{"formula": "CeO2", "sg": "No. 225", "case": "fluorite structure, (001)[100] shear, other stress components relaxed", "xc": "r²SCAN", "remark": "past the first instability in r2SCAN", "ΔV/V0 at shear strain γ = 28% [%]": 5.7, "ΔV/V0 at shear strain γ = 31.5% [%]": 7.2, "ΔV/V0 at shear strain γ = 35% [%]": 8.9, "ΔV/V0 at shear strain γ = 38.5% [%]": 10.7, "ΔV/V0 at shear strain γ = 42% [%]": 12.6, "ΔV/V0 at shear strain γ = 45.5% [%]": 14.7}
{"formula": "amorphous HfO2/amorphous SiO2 heterostructure", "case": "Hf atom (bonded to 5 O at 1.93 to 2.36 Å; 4.0 Å from the defect's centre; 0.7 Å into the amorphous HfO2 from the interface) at an O vacancy with added H (charge +3; 0.9 Å into the amorphous HfO2 from the interface) in a stack", "xc": "r2SCAN ΔSCF on HSE06 geometries", "remark": "atoms' shifts narrowly missed their lab check; one small model of the interface; includes a wider rearrangement of the stack; atoms move off their sites; the passivant doesn't stay bonded at the defect; the frozen core made Hf's shifts 21% too large in test molecules", "EB − ⟨EB⟩ for Hf 4f (average taken inside the amorphous HfO2 without the defect) [eV]": 1.01}
{"formula": "Al3Ti", "sg": "No. 139", "case": "free-standing 1.37 nm thick (112) film, D022-type, 6 atomic planes", "xc": "PBEsol on rescaled r2SCAN geometries", "remark": "this method missed its lab check on elements' work functions", "work function Φ [eV]": 4.15}
{"formula": "ZnO (P63mc) at a doping level of 2.6×10²¹ cm⁻³ (6.25% substitution of Zn by As)", "case": "periodic array of neutral dopants, undoped r2SCAN lattice, site symmetry m, no SOC", "xc": "HSE06 on r2SCAN geometries", "remark": "this method missed its lab check", "shift of the absorption onset to higher energy on filling the rigid bands of the undoped host with as many electrons [eV]": 1.999, "optical mass m_opt of the unperturbed host bands filled to the same electron concentration [m0]": 0.550, "unscreened Drude plasma frequency of the pure host with equivalent rigid-band electron doping [eV]": 2.57}
{"formula": "Ge(100)-(2×1) with one SH and one H on each dimer (SH all on the same side of the row) and adsorbed CF2", "case": "coverage 0.78 per nm², reacted: CHF2 (with H from the surface, on Ge)", "xc": "r2SCAN+rVV10", "remark": "not checked against measurements; other products may be lower", "reactive adsorption energy from the gas (negative if exothermic) [eV]": -2.75}
{"formula": "one indium atom adsorbed on a 1T-phase ZrS2 monolayer", "xc": "transition-state theory on PBEsol with r2SCAN+rVV10's prefactor", "remark": "the same calculation in r2SCAN+rVV10 missed its lab check on barriers; only a scale, as the barrier is under 3 kT", "surface-diffusion hop rate per path, lowest-barrier direction, 400 °C [s⁻¹]": 9.7e+10}
{"formula": "ZrC", "sg": "Fm-3m", "case": "Ag migration by the vacancy mechanism, on Zr's site, paired with a vacancy of Zr", "xc": "HSE06 on r2SCAN geometries", "remark": "not checked against measurements; a lower resting form isn't counted; an upper bound; a lower path may be missing; a hybrid on so coarse a k-mesh is unreliable in a metal; activation energies built on it missed their lab check", "migration barrier in all three dimensions [eV]": 4.58}
{"formula": "clean Si0.5Ge0.5(100)-p(2×2) surface with buckled dimers", "case": "one impact of a neutral 50 eV Ar atom, polar angle 75° from the surface normal, flight line 1.37 Å from Ge 1.4 Å down from the top and 1.78 Å from Si 0.9 Å down from the top, slab temperature 0 K, depth = distance below the highest host atom, negative if above", "xc": "r2SCAN molecular dynamics", "remark": "one trajectory, not a mean", "projectile's kinetic energy 0.8 fs into the simulation [eV]": 50.01, "projectile's kinetic energy 5 fs into the simulation [eV]": 49.99, "projectile's kinetic energy 9.2 fs into the simulation [eV]": 49.94, "projectile's kinetic energy 13.4 fs into the simulation [eV]": 49.92, "projectile's kinetic energy 17.6 fs into the simulation [eV]": 49.95, "projectile's kinetic energy 21.8 fs into the simulation [eV]": 50.01}
{"formula": "In interface diffusion at the Rh(111) ∥ α-quartz SiO2(0001) CSL interface (O-terminated)", "case": "13:4 surface unit cells, twist angle 13.9°, in-plane strain in SiO2 of -1.5% and -1.5%", "xc": "r²SCAN", "remark": "this method missed its lab check; an idealized interface; metastable, as the host can rebuild around the defect", "segregation energy, E_seg, with respect to the most stable bulk site in Rh (negative for attraction) [eV]": -1.15}
{"formula": "Si (Fd-3m) doped with 0.781 at.% substitutional Cd (3.9×10²⁰ cm⁻³)", "case": "periodic dopants in charge state q = 0, undoped lattice parameters from r2SCAN, w/o SOC", "xc": "TASK on r2SCAN geometries", "remark": "not checked against measurements; its carriers are neither clearly free nor bound", "net magnetic moment per dopant [Bohr magnetons]": 1.71, "local spin moment m_Cd [Bohr magnetons]": 0.16, "magnetic moment on the nearest neighbors of Cd [Bohr magnetons]": 0.32}
{"formula": "a-In–Ga–Zn–O with cation ratio In:Ga:Zn = 1:1:2", "case": "Ga atom (bonded to 4 O; 2.97 Å from the defect) at an O vacancy (charge +2; the missing O was bonded to 2 Ga and 1 Zn; nearest metals Zn at 2.6 Å, Ga at 2.9 Å, Ga at 3.0 Å, Zn at 3.1 Å and Zn at 3.2 Å)", "xc": "LAK on r2SCAN geometries", "remark": "such values missed their lab check; a learned potential made the glass; includes a lasting rearrangement of the glass", "C_Q (e²qQ/h) of ⁷¹Ga [MHz]": 23.6}
{"formula": "RuSi", "sg": "No. 221", "case": "dissolved Y, rich limits from the elemental reference phases or the onset of spontaneous vacancy formation, neglecting secondary compound phases", "xc": "r²SCAN", "remark": "this method missed its lab check", "activation energy for Si-vacancy-mediated diffusion at equilibrium under Ru-rich conditions, referenced to the most stable site [eV]": 2.66, "activation energy for Si-vacancy-mediated diffusion at equilibrium under Si-rich conditions, referenced to the most stable site [eV]": 2.93}